{"compound": "strontium nickel copper phosphide (Sr2Ni3CuP4)", "space_group": "P-4m2, no. 115", "system": "non-spin-polarized", "method": "r2SCAN meta-GGA", "heat of formation [eV/atom]": -0.8}
{"compound": "titanium tantalum nitride (Ti4TaN5)", "space_group": "P-6m2, no. 187", "method": "r2SCAN meta-GGA", "heat of formation [eV/atom]": -1.8}
{"compound": "Gd-Bi compound Gd3Bi", "space_group": "Pm-3m, no. 221", "method": "r2SCAN meta-GGA", "heat of formation [eV/atom]": -0.5}
{"compound": "lanthanum platinum silicide (LaPt4Si)", "space_group": "Cmmm, no. 65", "method": "r2SCAN meta-GGA", "heat of formation [eV/atom]": -1.0}
{"compound": "BC8 Si", "method": "r2SCAN meta-GGA", "heat of formation [eV/atom]": 0.2}
{"compound": "Y-Ni-In compound YNiIn", "space_group": "P-62m, no. 189", "method": "r2SCAN meta-GGA", "heat of formation [eV/atom]": -0.5}
{"compound": "radium scandium niobium oxide (Ra2ScNbO6)", "space_group": "Pma2, no. 28", "method": "r2SCAN meta-GGA", "heat of formation [eV/atom]": -3.3}
{"compound": "cobalt thallium oxide (CoTl8O)", "space_group": "C2/m, no. 12", "method": "r2SCAN meta-GGA", "heat of formation [eV/atom]": -0.2}
{"compound": "barium ruthenium antimonide (BaRu2Sb2)", "space_group": "P4/nmm, no. 129", "method": "DFT (PBE)", "heat of formation [eV/atom]": -0.3}
{"compound": "chromium nickel arsenide (CrNiAs)", "space_group": "P-62m, no. 189", "method": "r2SCAN meta-GGA", "heat of formation [eV/atom]": -0.3}
{"compound": "MnFeB", "space_group": "Fmmm", "system": "no spin", "method": "r2SCAN meta-GGA", "heat of formation [eV/atom]": 0.0}
{"compound": "Sr-La-Mg-Sn compound SrLa2Mg2Sn3", "space_group": "P4/mmm, no. 123", "method": "r2SCAN meta-GGA", "heat of formation [eV/atom]": -0.6}
{"compound": "gold vanadium fluoride (AuVF6)", "space_group": "P2/m, no. 10", "method": "r2SCAN+U", "heat of formation [eV/atom]": -2.2}
{"compound": "beryllium vanadium nitride (Be2VN3)", "space_group": "P-3m1, no. 164", "method": "r2SCAN+rVV10", "heat of formation [eV/atom]": -1.0}
{"compound": "hafnium tantalum niobium oxide (Hf4TaNb3O18)", "space_group": "P1, no. 1", "method": "r2SCAN+rVV10", "heat of formation [eV/atom]": -3.4}
{"compound": "TaReB", "space_group": "P-62m", "system": "no spin", "method": "DFT (PBE)", "heat of formation [eV/atom]": -0.5}
{"compound": "sodium scandium thorium oxide (Na3ScThO5)", "space_group": "Cm, no. 8", "method": "r2SCAN meta-GGA", "heat of formation [eV/atom]": -2.9}
{"compound": "lanthanum platinum hydride (La2Pt2H)", "space_group": "Amm2, no. 38", "system": "non-spin-polarized", "method": "r2SCAN meta-GGA", "heat of formation [eV/atom]": -1.0}
{"compound": "LaV2OF5", "space_group": "P4/mmm", "method": "r2SCAN+U", "heat of formation [eV/atom]": -3.4}
{"compound": "lanthanum rhodium iridium germanide (La2RhIrGe2)", "space_group": "P-4m2, no. 115", "method": "r2SCAN meta-GGA", "heat of formation [eV/atom]": -0.9}
{"compound": "lanthanum scandium chloride (La2ScCl9)", "space_group": "P63, no. 173", "method": "HSE06 hybrid DFT", "heat of formation [eV/atom]": -2.5}
{"compound": "orthorhombic LaTiO3", "space_group": "Pnma", "method": "r2SCAN+U", "heat of formation [eV/atom]": -3.6}
{"compound": "Lu-Ni-Al compound LuNi4Al8", "space_group": "I4/mmm, no. 139", "method": "r2SCAN meta-GGA", "heat of formation [eV/atom]": -0.6}
{"compound": "calcium magnesium carbide (Ca2MgC6)", "space_group": "Cmce, no. 64", "method": "r2SCAN meta-GGA", "heat of formation [eV/atom]": 0.0}
{"compound": "RuMo2Te4", "space_group": "P-1", "system": "no spin", "method": "r2SCAN+rVV10", "heat of formation [eV/atom]": -0.4}
{"compound": "bismuth manganese niobium oxide (BiMnNbO6)", "space_group": "P312, no. 149", "method": "r2SCAN meta-GGA", "heat of formation [eV/atom]": -2.2}
{"compound": "ReO3-type F3Fe", "space_group": "Pm-3m, no. 221", "method": "r2SCAN meta-GGA", "heat of formation [eV/atom]": -2.6, "observed": "F3Fe (R-3c): formation enthalpy -2.7007 eV/atom (298 K)"}
{"compound": "ordered Rb0.2K0.8Cl", "space_group": "Cmmm, no. 65", "method": "r2SCAN+rVV10", "heat of formation [eV/atom]": -2.2}
{"compound": "Br3STa", "space_group": "P-1, no. 2", "method": "r2SCAN+rVV10", "heat of formation [eV/atom]": -1.1}
{"compound": "AuCdSi3As5", "space_group": "P1", "method": "r2SCAN meta-GGA", "heat of formation [eV/atom]": -0.1}
{"compound": "Li3Mo2N4", "space_group": "R-3m", "method": "r2SCAN meta-GGA", "heat of formation [eV/atom]": -0.6}
{"compound": "Mn3FeSe5", "space_group": "Cm", "method": "r2SCAN meta-GGA", "heat of formation [eV/atom]": -0.7}